HSE12s run on Al5BN3As3 in P3m1 finished: density of states within about 0.4 eV of the Fermi level = 0.058 states/eV per atom
HLE16 run on (010) RaMg2S3 surface in Immm, 5.2 Å film finished: electron affinity = 2.41 eV
r²SCAN+SOC run on (110) HfZr2TiN4 surface in P4mm, 4.5 Å film finished: density of states within about 0.2 eV of the Fermi level = 0.487 states/eV per atom
r²SCAN run on Cd3AsCl2Br in Pm, neutral point defect V_Br, 28-atom cell, from the pure elements finished: defect formation energy = 3.61 eV
HSE run on NpB2C in R-3m, neutral point defect B_C, 24-atom cell finished: density of states within about 0.4 eV of the Fermi level = 0.214 states/eV per atom, spin polarisation near the Fermi level = 26.10 %, net spin moment of the cell = 19.52 μB, largest spin moment on one atom = 3.079 μB
PET-OMAD-S+D3(BJ) (machine-learned potential) run on Mg3SeS2 in Pm finished: volume = 23.0 Å³ per atom
GGA-PBEsol run on K2TlCl3 in Immm finished: calculated smallest direct gap = 3.864 eV
MEAM (force field) run on Co2Ni3 in R-3m finished: volume = 11.0 Å³ per atom
HSE run on (010) HfH2Se2 surface in C2/m, 11.4 Å film finished: ionization potential = 6.21 eV
HSE run on CsAlTe3 in P21/c, point defect Rb_Cs, 1 in 8 finished: lattice constant a = 8.361 Å, lattice constant b = 14.08 Å, lattice constant c = 7.410 Å, mean distance from the doped site to its 9 nearest neighbours = 4.076 Å, change in volume per atom = -0.084 %
GGA-PBEsol run on (100) MoPt3 surface in I4/mmm, 5.8 Å film finished: density of states within about 0.2 eV of the Fermi level = 1.228 states/eV per atom
BEEF-vdW run on (100) MgPd5Zn2 surface in I4/mmm, 8.2 Å film finished: density of states within about 0.2 eV of the Fermi level = 0.253 states/eV per atom
r²SCAN+SOC run on V13Pd3 in Amm2, neutral point defect v_V (site 2 of 7), 32-atom cell, V-rich (remark: doubtful: it includes the strain energy of another functional's geometry) finished: defect formation energy = 2.25 eV
optB88-vdW run on Sc2PAs in P4/mmm, point defect Sn_As, 1 in 8 finished: density of states within about 0.4 eV of the Fermi level = 0.224 states/eV per atom
HISS run on wurtzite ZnSe finished: calculated widest gap near the Fermi level = 2.958 eV, calculated gap between filled and empty levels = 2.958 eV [measured: band gap 2.8 eV (wurtzite, 0 K, direct)]
MACE-MPA-0 (machine-learned potential) run on Rb2NiBr5 in I4mm finished: shear modulus (Hill average) = 4.60 GPa, Young's modulus (Hill average) = 11.77 GPa, elastic constant C11 = 14.94 GPa, elastic constant C12 = 5.00 GPa, elastic constant C13 = 6.27 GPa, elastic constant C33 = 14.82 GPa
GGA-PBEsol run on AgAuPdSn in P3m1, (11-20) surface, 9.2 Å film finished: work function = 4.51 eV
HSE run on Ti3Ni in Pm-3n, point defect Co_Ni, 1 in 8 finished: substitution energy = 0.93 eV
r²SCAN+D4 run on Sb4SeTe5 in P2/m finished: volume = 32.2 Å³ per atom
rMS-RPBEl run on CuAg2InTiSe4 in P-42m finished: energy of formation = -0.42 eV per atom
SevenNet-l3i5 (machine-learned potential) run on Mg2PdAu8 in C2/m finished: energy of formation = -0.33 eV per atom
GGA-PBEsol run on U3Si2C2 in I4/mmm, neutral H interstitial, 35-atom cell finished: largest shift of a host atom = 0.085 Å
BEEF-vdW run on La2CuNiRu2Ge4 in C222 finished: volume = 18.8 Å³ per atom
MACE-MPA-0 (machine-learned potential) run on Sr2PbB3P3O15 in C2 finished: highest zone-centre vibration of the computed cell = 1137 cm⁻¹, energy of mixing from PbBPO5 and SrBPO5 in the P3221 structure = -0.325 meV/atom
PET-MAD-S 1.6+D3(BJ) (machine-learned potential) run on FrK2H3 in P-3m1 finished: lowest optical phonon at the zone centre (negative if imaginary) = 45.28 cm⁻¹
HSE run on CsZnBr3 in C2/m finished: energy of formation = -1.50 eV per atom
r²SCAN+SOC run on NbW2MoSe8 in Cm, neutral point defect Nb_W (site 2 of 2), 24-atom cell finished: density of states within about 0.4 eV of the Fermi level = 0.408 states/eV per atom
LDA run on Ba2CdSb2 in Cmc21 finished: calculated widest gap near the Fermi level = 0.423 eV, calculated gap between filled and empty levels = 0.423 eV
GAM run on GaTeSiAs in P3m1, atomically thin sheet, 2 layers (remark: doubtful) finished: ionization potential = 5.25 eV
WC run on (100) Au4Ag5In surface in C2/m, 21.7 Å film (remark: doubtful: the k-mesh, or the interpolation on it, may be too coarse) finished: work function = 4.43 eV
LDA run on KPbP in P63mc (remark: doubtful: it includes the strain energy of another functional's geometry) finished: energy of formation = -0.30 eV per atom
r²SCAN run on (110) alpha-Co2Si surface, 8.8 Å film finished: surface energy = 2.46 J/m²